## KTbO₂ (space group R3̄m, No. 166)
r²SCANh results
remark: 4f levels left out
calculated smallest direct band-gap energy Eg,dir: 5.49 eV
calculated Eg (with SOC): 5.21 eV

## 2H-silver cobalt oxide
HSE06 results
calculated smallest direct band-gap energy Eg,dir: 3.48 eV

## AuIn3O6 (space group P-1)
HSE06 results
calculated smallest direct band-gap energy Eg,dir: 2.99 eV
calculated Eg (with SOC): 2.62 eV
calculated density: 8.62 g cm⁻³
E_compound − E_competing phases: 52 meV/atom

## LiScGe₂O₆ (space group Pbca, No. 61)
HSE06 results
calculated smallest direct band-gap energy Eg,dir: 5.72 eV